Calculated properties

[r²SCAN+U] Bi2Fe4O9 (Pbam): ρ = 6.35 g/cc [measured: density = 6530 kg/m³]
[r²SCAN+rVV10] LiInSb4 (F222): ρ = 5.49 g/cc, decomposition energy (negative if stable) = 43 meV per atom, cohesive energy of the solid = 2.76 eV atom⁻¹
[r²SCAN] barium magnesium tin oxide (BaMgSn2O6) (C2/m): ρ = 5.12 g/cc, decomposition energy (negative if stable) = 59 meV per atom, cohesive energy of the solid = 5.06 eV atom⁻¹
[GGA-PBEsol] Pd-Cu-Ga compound Pd2CuGa (I4/mmm): ρ = 10.66 g/cc, density of states at the Fermi energy = 0.24 per eV per atom
[r²SCAN] Ni4SiB (Pm): ρ = 7.82 g/cc, decomposition energy (negative if stable) = 18 meV per atom, cohesive energy of the solid = 5.31 eV atom⁻¹, density of states at the Fermi energy = 0.48 per eV per atom
[r²SCAN+D4] NbGeSiP4 (R3m): ρ = 3.82 g/cc, density of states at the Fermi energy = 0.316 per eV per atom
[r²SCAN+rVV10] NiPtP4 (P21/c): ρ = 7.20 g/cc, decomposition energy (negative if stable) = 24 meV per atom, cohesive energy of the solid = 4.80 eV atom⁻¹
[r²SCAN+U] TaNi2BO6 (Pnma): ρ = 6.87 g/cc, decomposition energy (negative if stable) = -2 meV per atom
[r²SCAN+rVV10] Sb4Se5S (R3m): ρ = 5.69 g/cc, decomposition energy (negative if stable) = 33 meV per atom, cohesive energy of the solid = 3.04 eV atom⁻¹
[r²SCAN] CaAs2O6 (P6_3/mcm): ρ = 4.58 g/cc, decomposition energy (negative if stable) = -70 meV per atom, cohesive energy of the solid = 4.70 eV atom⁻¹
[optB86b-vdW] germanium(II) selenide (P2_1/m): ρ = 5.38 g/cc, decomposition energy (negative if stable) = 16 meV per atom [measured: GeSe (orthorhombic, Pnma): density = 5.6 g/cm³ (298 K)]
[r²SCAN] Nb2CN (R-3m): ρ = 7.94 g/cc, decomposition energy (negative if stable) = 62 meV per atom, cohesive energy of the solid = 7.25 eV atom⁻¹, density of states at the Fermi energy = 0.29 per eV per atom
[r²SCAN+U] Mg4VO5 (R-3m): ρ = 4.00 g/cc, decomposition energy (negative if stable) = 6 meV per atom
[r²SCAN] ordered Ga0.75Al0.25N (Cm): ρ = 5.45 g/cc, decomposition energy (negative if stable) = 4 meV per atom, cohesive energy of the solid = 4.80 eV atom⁻¹
[r²SCAN+U] beryllium aluminum chromium oxide (Be4Al7CrO16) (Pm): ρ = 3.83 g/cc, decomposition energy (negative if stable) = 1 meV per atom
[r²SCAN] lithium metatantalate (C2/m): ρ = 6.70 g/cc, cohesive energy of the solid = 6.50 eV atom⁻¹ [measured: LiTaO3 (3m, R3c): density = 7.45 g/cm³ (single crystal)]
[r²SCAN+rVV10] Pb-Sn compound Pb3Sn (Pm-3m): ρ = 10.34 g/cc, decomposition energy (negative if stable) = 55 meV per atom, cohesive energy of the solid = 3.14 eV atom⁻¹, density of states at the Fermi energy = 0.48 per eV per atom
[r²SCAN] Sc3Ni2Os4 (Cmcm): ρ = 11.99 g/cc, decomposition energy (negative if stable) = 20 meV per atom, cohesive energy of the solid = 6.41 eV atom⁻¹, density of states at the Fermi energy = 0.71 per eV per atom
[GGA-PBEsol] BaCaAg10 (P6/mmm): ρ = 8.32 g/cc, decomposition energy (negative if stable) = 9 meV per atom, density of states at the Fermi energy = 0.47 per eV per atom
[r²SCAN+U] thallium barium copper oxide (TlBaCuO2) (Pnma): ρ = 7.03 g/cc, decomposition energy (negative if stable) = 43 meV per atom
[r²SCAN+rVV10] strontium silver arsenide (SrAgAs) (P6_3/mmc): ρ = 6.12 g/cc, decomposition energy (negative if stable) = -61 meV per atom, cohesive energy of the solid = 3.64 eV atom⁻¹
[r²SCAN] hafnium tantalum nitride (Hf3TaN2) (P-3m1): ρ = 13.87 g/cc, decomposition energy (negative if stable) = 50 meV per atom, cohesive energy of the solid = 7.40 eV atom⁻¹, density of states at the Fermi energy = 0.23 per eV per atom
[GGA-PBEsol] Ca4SiN4 (P-43m): ρ = 3.23 g/cc, decomposition energy (negative if stable) = 355 meV per atom
[r²SCAN] Rb2Sn2O3 (Pmmn): ρ = 4.65 g/cc, decomposition energy (negative if stable) = -62 meV per atom, cohesive energy of the solid = 3.93 eV atom⁻¹
[r²SCAN] palladium tin oxide (Pd3SnO8) (P2_1/c): ρ = 7.21 g/cc, decomposition energy (negative if stable) = 18 meV per atom, cohesive energy of the solid = 3.98 eV atom⁻¹
[r²SCAN+rVV10] ordered Sn0.5Ge0.5Te (Pmc2_1): ρ = 6.13 g/cc, cohesive energy of the solid = 3.27 eV atom⁻¹
[r²SCAN] CsAlSn4Ge (Fdd2): ρ = 5.07 g/cc, decomposition energy (negative if stable) = 77 meV per atom, cohesive energy of the solid = 3.12 eV atom⁻¹, density of states at the Fermi energy = 0.13 per eV per atom
[r²SCAN] Ni4BeSi (P4/mmm): ρ = 7.65 g/cc, decomposition energy (negative if stable) = 18 meV per atom, cohesive energy of the solid = 4.94 eV atom⁻¹, density of states at the Fermi energy = 0.42 per eV per atom
[r²SCAN] thallium iodate (R3m): ρ = 6.79 g/cc, decomposition energy (negative if stable) = -8 meV per atom, cohesive energy of the solid = 2.93 eV atom⁻¹ [measured: density = 6.8 g/cm³ (trigonal)]
[r²SCAN+rVV10] Mn3Tb4GeO14 (R-3m): ρ = 7.48 g/cc, decomposition energy (negative if stable) = 0 meV per atom
[r²SCAN] Zr8C3N4 (C2/m): ρ = 6.82 g/cc, decomposition energy (negative if stable) = 24 meV per atom, cohesive energy of the solid = 7.33 eV atom⁻¹, density of states at the Fermi energy = 0.18 per eV per atom
[r²SCAN+rVV10] CdSb2S4 (C2/m): ρ = 4.27 g/cc, cohesive energy of the solid = 3.17 eV atom⁻¹